Within r2SCAN+rVV10, Pca2₁ HfO2 with 6.25% La on cation sites, compensated by vacancies on 1.56% of O sites ((111) film at +2% biaxial strain, one quasi-random Hf30La2O63 cell, single domain, axis 1 the long one and 3 along the polarization as counted from fluorite) (remark: not checked against measurements) is found to have a d33,eff of a clamped film along the film normal of -1.73 pm/V.

Within r2SCAN meta-GGA, polar orthorhombic (Pca21) Hf0.5Zr0.5O2 with Ti on 6.25% of the cation sites ((001) film at -3% biaxial strain, one quasi-random Hf15Zr15Ti2O64 cell, single domain, axis 1 the long one and 3 along the polarization as counted from fluorite) (remark: not checked against measurements; functionals disagree widely) is found to have a d33,eff of a clamped film along the film normal of -0.60 pm/V.

wurtzite-structure AlN containing 8.33 at.% calcium and 8.33 at.% zirconium relative to total cations ((0001) film at -3% biaxial strain, one quasi-random Al40Ca4Zr4N48 cell, single domain) was studied in r2SCAN meta-GGA (remark: the same calculation in r2SCAN+rVV10 missed its lab check), where its d33,eff of a clamped film along the film normal equals 2.82 pm/V.

Within r2SCAN meta-GGA, polar orthorhombic (Pca21) Hf0.5Zr0.5O2 with Al on 6.25% of the cation sites and compensating vacancies on 1.56% of the O sites ((111) film at -2% biaxial strain, one quasi-random Hf15Zr15Al2O63 cell, single domain, axis 1 the long one and 3 along the polarization as counted from fluorite) (remark: not checked against measurements; the polar phase is strongly distorted) is found to have a d33,eff of a clamped film along the film normal of -6.00 pm/V.

Within DFT-LDA, wurtzite-structure AlN containing 8.33 at.% magnesium and 8.33 at.% silicon relative to total cations ((0001) film at -1% biaxial strain, one quasi-random Al40Mg4Si4N48 cell, single domain) (remark: the same calculation in r2SCAN+rVV10 missed its lab check) is found to have a d33,eff of a clamped film along the film normal of 3.81 pm/V.

Within DFT-LDA, wurtzite ZnO with 25% Be on the cation sublattice ((0001) film at -2% biaxial strain, one quasi-random Zn36Be12O48 cell, single domain) (remark: the same calculation in r2SCAN+rVV10 missed its lab check; linear only in small strains) is found to have a d33,eff of a clamped film along the film normal of 2.78 pm/V.

wurtzite Al0.75Sc0.25N with La on 8.33% of the cation sites ((0001) film at -3% biaxial strain, one quasi-random Al32Sc12La4N48 cell, single domain) was studied in r2SCAN meta-GGA (remark: the same calculation in r2SCAN+rVV10 missed its lab check), where its d33,eff of a clamped film along the film normal equals 5.93 pm/V.

Within DFT-LDA, wurtzite-structure GaN containing 8.33 at.% magnesium and 8.33 at.% silicon relative to total cations ((0001) film at -2% biaxial strain, one quasi-random Ga40Mg4Si4N48 cell, single domain) (remark: the same calculation in r2SCAN+rVV10 missed its lab check) is found to have a d33,eff of a clamped film along the film normal of 1.44 pm/V.

Within DFT-LDA, the ferroelectric orthorhombic phase of HfO2 with 6.25% Si on cation sites, the dopants filling neighbouring cation layers perpendicular to [010] one after another (stress-free, Hf30Si2O64 cell, single domain, axis 1 the long one and 3 along the polarization as counted from fluorite) (remark: not checked against measurements; linear only in small strains) is found to have an effective d33,f of a film clamped by its substrate, along c of -4.93 pm/V.

Within r2SCAN meta-GGA, polar orthorhombic HfO2 (space group Pca2_1) with 6.25% of the cations replaced by Y and 6.25% by Ta ((001) film at -2% biaxial strain, one quasi-random Hf28Y2Ta2O64 cell, single domain, axis 1 the long one and 3 along the polarization as counted from fluorite) (remark: not checked against measurements) is found to have a d33,eff of a clamped film along the film normal of -1.57 pm/V.

Within r2SCAN+rVV10, Si-substituted Pca2₁ ZrO2, 6.25% of cation sites ((111) film at -2% biaxial strain, one quasi-random Zr30Si2O64 cell, single domain, axis 1 the long one and 3 along the polarization as counted from fluorite) (remark: not checked against measurements; the polar phase is strongly distorted) is found to have a d33,eff of a clamped film along the film normal of -12.99 pm/V.

Within r2SCAN meta-GGA, wurtzite-structure GaN containing 8.33 at.% calcium and 8.33 at.% zirconium relative to total cations ((0001) film at 0% biaxial strain, one quasi-random Ga40Ca4Zr4N48 cell, single domain) (remark: the same calculation in r2SCAN+rVV10 missed its lab check) is found to have a d33,eff of a clamped film along the film normal of 3.65 pm/V.